orthorhombic AgScSrSSe2 in Cmcm by GGA-PBEsol → cell volume per atom 22.1 A^3/atom